Calculated properties

1. Ni6GaB2 (space group Immm, #71): DFT-r2SCAN interband contribution to ε2 at 0.5 eV 115, interband contribution to ε2 at 0.75 eV 72, interband contribution to ε2 at 1 eV 49, interband contribution to ε2 at 1.25 eV 33, interband contribution to ε2 at 1.5 eV 26, interband contribution to ε2 at 2 eV 22
2. Sr3Pd4Ge2 (space group C2/m, #12): DFT-r2SCAN interband contribution to ε2 at 0.5 eV 48, interband contribution to ε2 at 0.75 eV 30, interband contribution to ε2 at 1 eV 20, interband contribution to ε2 at 1.25 eV 17, interband contribution to ε2 at 1.5 eV 14, interband contribution to ε2 at 2 eV 11
3. MnNi2Zn2 (space group C2/m, #12): DFT-r2SCAN interband contribution to ε2 at 0.5 eV 25, interband contribution to ε2 at 0.75 eV 17, interband contribution to ε2 at 1 eV 17, interband contribution to ε2 at 1.25 eV 20, interband contribution to ε2 at 1.5 eV 22, interband contribution to ε2 at 2 eV 17
4. Zr3Cu2Zn9 (space group Immm, #71): DFT-r2SCAN interband contribution to ε2 at 0.5 eV 77, interband contribution to ε2 at 0.75 eV 46, interband contribution to ε2 at 1 eV 37, interband contribution to ε2 at 1.25 eV 30, interband contribution to ε2 at 1.5 eV 23, interband contribution to ε2 at 2 eV 17
5. Sr3Mg2Sb4 (space group C2/m, #12): r2SCAN+rVV10 interband contribution to ε2 at 0.5 eV 1.6, interband contribution to ε2 at 0.75 eV 0.99, interband contribution to ε2 at 1 eV 0.90, interband contribution to ε2 at 1.25 eV 1.3, interband contribution to ε2 at 1.5 eV 1.5, interband contribution to ε2 at 2 eV 3.0
6. Sc6BiP2Te3 (space group C2/m, #12): DFT-r2SCAN interband contribution to ε2 at 3 eV 9.3, interband contribution to ε2 at 5 eV 9.0
7. HfTi5N6 (space group C2/m, #12): DFT-r2SCAN interband contribution to ε2 at 3 eV 1.7, interband contribution to ε2 at 5 eV 6.2
8. Ti2BiS (space group R-3m): DFT-r2SCAN interband contribution to ε2 at 0.5 eV 45, interband contribution to ε2 at 0.75 eV 40, interband contribution to ε2 at 1 eV 44, interband contribution to ε2 at 1.25 eV 38, interband contribution to ε2 at 1.5 eV 28, interband contribution to ε2 at 2 eV 18
9. V6CoNi (space group Pm-3, #200): DFT-r2SCAN interband contribution to ε2 at 0.5 eV 116, interband contribution to ε2 at 0.75 eV 76, interband contribution to ε2 at 1 eV 67, interband contribution to ε2 at 1.25 eV 64, interband contribution to ε2 at 1.5 eV 59, interband contribution to ε2 at 2 eV 39
10. LaRhAu (space group Pmma, #51): DFT-r2SCAN interband contribution to ε2 at 0.5 eV 23, interband contribution to ε2 at 0.75 eV 21, interband contribution to ε2 at 1 eV 19, interband contribution to ε2 at 1.25 eV 19, interband contribution to ε2 at 1.5 eV 19, interband contribution to ε2 at 2 eV 25
11. Zr3Ru4P4 (space group Immm): DFT-r2SCAN interband contribution to ε2 at 3 eV 18, interband contribution to ε2 at 5 eV 12
12. BaZnGe (space group P63/mmc, #194): DFT-r2SCAN interband contribution to ε2 at 3 eV 14, interband contribution to ε2 at 5 eV 7.1
13. Ba2CaAg6 (space group P6/mmm, #191): DFT-r2SCAN interband contribution to ε2 at 3 eV 5.3, interband contribution to ε2 at 5 eV 3.6
14. Y4ScAg (space group P4/mmm, #123): DFT-r2SCAN interband contribution to ε2 at 0.5 eV 33, interband contribution to ε2 at 0.75 eV 28, interband contribution to ε2 at 1 eV 26, interband contribution to ε2 at 1.25 eV 24, interband contribution to ε2 at 1.5 eV 19, interband contribution to ε2 at 2 eV 15
15. SrVP (space group P4/nmm, #129): r2SCAN+rVV10 interband contribution to ε2 at 3 eV 7.9, interband contribution to ε2 at 5 eV 8.0
16. La3Ag9Au2 (space group Immm, #71): DFT-r2SCAN interband contribution to ε2 at 3 eV 6.5, interband contribution to ε2 at 5 eV 7.0
17. Pd3Bi (space group I4/mmm, #139): DFT-r2SCAN interband contribution to ε2 at 0.5 eV 54, interband contribution to ε2 at 0.75 eV 62, interband contribution to ε2 at 1 eV 39, interband contribution to ε2 at 1.25 eV 31, interband contribution to ε2 at 1.5 eV 24, interband contribution to ε2 at 2 eV 23
18. Ti3Fe2Ni (space group P4/mmm, #123): DFT-r2SCAN interband contribution to ε2 at 0.5 eV 31, interband contribution to ε2 at 0.75 eV 31, interband contribution to ε2 at 1 eV 29, interband contribution to ε2 at 1.25 eV 25, interband contribution to ε2 at 1.5 eV 23, interband contribution to ε2 at 2 eV 20
19. La4Sb3As (space group Cmmm): r2SCAN+rVV10 interband contribution to ε2 at 3 eV 11, interband contribution to ε2 at 5 eV 9.3
20. Sr3Mg3Ag8 (space group Immm): DFT-r2SCAN interband contribution to ε2 at 0.5 eV 99, interband contribution to ε2 at 0.75 eV 52, interband contribution to ε2 at 1 eV 42, interband contribution to ε2 at 1.25 eV 27, interband contribution to ε2 at 1.5 eV 18, interband contribution to ε2 at 2 eV 8.7
21. Ni5Ga2Sn (space group I4/mmm, #139): DFT-r2SCAN interband contribution to ε2 at 0.5 eV 57, interband contribution to ε2 at 0.75 eV 76, interband contribution to ε2 at 1 eV 50, interband contribution to ε2 at 1.25 eV 32, interband contribution to ε2 at 1.5 eV 21, interband contribution to ε2 at 2 eV 15
22. Na3Sr2YbBi3 (space group Amm2, #38): r2SCAN+rVV10 interband contribution to ε2 at 3 eV 18, interband contribution to ε2 at 5 eV 5.3
23. Sc2PdGe (space group Fm-3m): DFT-r2SCAN interband contribution to ε2 at 0.5 eV 11, interband contribution to ε2 at 0.75 eV 36, interband contribution to ε2 at 1 eV 26, interband contribution to ε2 at 1.25 eV 23, interband contribution to ε2 at 1.5 eV 16, interband contribution to ε2 at 2 eV 9.3
24. HfRuGe (space group P-62m, #189): DFT-r2SCAN interband contribution to ε2 at 3 eV 20, interband contribution to ε2 at 5 eV 11